{"formula": "Ni2Al3 thermal ALD (Ni(CO)4/purge/Al(N(CH3)2)3/purge/H2/purge) on the Al-terminated (10-11) surface of Ni2Al3", "case": "doses: 10 Pa for 2 s then 100 Pa for 10 s then 100 Pa for 10 s, with 5 s purges", "xc": "a mean-field microkinetic model on optB88-vdW//rev-vdW-DF2 (worse than guessing on published processes)", "remark": "this model missed its lab check; growth from the precursor alone may be false; the model has no sink for the precursor's carbon, so any that stays limits growth; no growth of Ni2Al3, with solid C favoured; that may be false, as this functional puts deposition too far uphill; the precursor alone deposits more if its residues can form a compound; not yet steady; a gap in growth may be false, as a full layer can jam in the model", "net Al growth per cycle at 300 °C [atoms/nm²]": 0.084, "net Ni growth per cycle at 300 °C [atoms/nm²]": 0.055}
{"formula": "W at the Σ9 (221)[1-10] symmetric tilt grain boundary in fcc Ir", "case": "one solute atom per 0.89 nm²", "xc": "RPBE", "remark": "the same calculation in r2SCAN missed its lab check", "ΔE_seg for the most stable segregation site, bulk Ir substitutional reference (negative = attractive) [eV]": -0.19}
{"formula": "non-crystalline In-Ga oxide of metal composition In:Ga = 1:5", "case": "H atom (of a hydroxyl; nearest O at 0.964 and 2.70 Å; its O has Ga at 1.98 Å (which has 6 O), In at 2.23 Å (7 O)) at interstitial H (charge -1; as a hydroxyl; nearest metals Ga at 2.6 Å, In at 2.7 Å, Ga at 2.8 Å, Ga at 3.1 Å and Ga at 3.2 Å)", "xc": "HSE06 on r²SCAN geometries", "remark": "such values missed their lab check, which had only other elements; a learned potential made the glass; metals trap two of the electrons, and in HSE06 such forms are almost never as stable as charge +1; includes a lasting rearrangement of the glass", "²H quadrupolar coupling constant (C_Q) [MHz]": 0.310, "asymmetry parameter η of the electric field gradient tensor": 0.05}
{"formula": "Cl diffusion along the coincidence interface of Rh(111) with TiN(001)", "case": "near-coincidence 16:11 cell, rotated through 4.3°, TiN layer under 2.4% and -0.8% in-plane strain", "xc": "r²SCAN", "remark": "this method missed its lab check; an idealized interface", "relative energy of substitutional Cl, referenced to the most stable Cl state there [eV]": 0.00, "substitutional chlorine–rhodium vacancy pair energy relative to the most stable chlorine state there [eV]": 0.02}
{"formula": "aqueous conversion of [Hf(H3SiO4)2(OH)4]²⁻ (octahedral, singlet, ligand bound by 2 O, protonated at O ×6) to [Hf(H2SiO4)(H3SiO4)(OH)3]²⁻ (octahedral, singlet, ligand bound by 3 O, protonated at O ×5)", "case": "balanced by liquid water; ligand, in any protonation state: silicate", "xc": "LC-ωPBE-D3(BJ)/SMD//B3LYP-D4 with no outer waters", "remark": "not checked against measurements", "standard Gibbs free energy change at 25 °C [kJ/mol]": 14.3}
{"formula": "a-Si:H (10% H, H12Si108 cell)", "case": "reaction Si-H + NH3 → Si-NH2 + H2 of one molecule with one Si-H bond, at one 1.5 Å bond picked as typical, with the attacked Si bonded to H at 1.50, Si at 2.35, Si at 2.36 and Si at 2.36 Å, and the leaving H to 1 Si, with the molecule beside it, before it reacts", "xc": "r²SCAN+rVV10", "remark": "a learned potential made the glass", "net Bader charge of the silicon atom under attack [e]": 1.19, "Bader charge on the leaving H atom [e]": -0.64, "Bader effective charge of the N atom originating from the molecule [e]": -1.43, "QTAIM charge of the transferred H atom [e]": 0.44}
{"formula": "mixed Cl/F-terminated Si(100)-(2×1) made by exchanging 6.8 Cl per nm² for F on dimers fully capped with one Cl per dimer atom", "case": "one impact of a neutral 25 eV Ar atom, incident along the surface normal, aim point 0.1 Å from the topmost Si, trajectory 0.59 Å from F (1.5 Å above the top) and 0.10 Å from a top Si, T = 0 K", "xc": "r²SCAN molecular dynamics", "remark": "not checked against measurements; one trajectory, not a mean", "Ar kinetic energy after reflection [eV]": 0.75, "Ar energy retention on reflection [%]": 3.0, "exit angle of the scattered Ar from the surface normal [°]": 6, "θ_scat of reflected Ar (measured from the incident direction) [°]": 174}
{"formula": "α-quartz SiO2(10-10) with 7.6 vicinal silanols per nm²", "case": "ordered monolayer of the aminosilane C10H17NSi (O-H* + R-SiMe2(NMe2) → O-SiMe2R* + HNMe2, R = phenyl), areal density 2.55 nm⁻², 2-molecule supercell", "xc": "optB88-vdW on rev-vdW-DF2 geometries", "remark": "this kind of calculation missed its lab check; such changes were mostly too negative", "work function change upon coating (vacuum level shift, no band bending) [eV]": -1.14}